DFT results

BaCaAgAu$_{2}$ (I$\bar{4}$m2) | MS2 (remark: doubtful: it includes the strain energy of another functional's geometry) | formation energy -0.5 eV per atom
ZrPd5 (Cmmm) | mBEEF | volume 16 Å³ per atom